Simulation summary

interface of GaN with Al0.8125In0.1875N, coherently strained to (0001)-oriented Al0.9375Ga0.0625N by HSE06+SOC (remark: this method failed a lab check: barrier for holes) → valence-band edge of GaN above that of Al0.8125In0.1875N 0.415 eV
monoclinic Na2TlOsBr8 (No. 10) by r²SCAN+rVV10 shifted to the HSE06 gap → index of refraction at 589 nm 1.99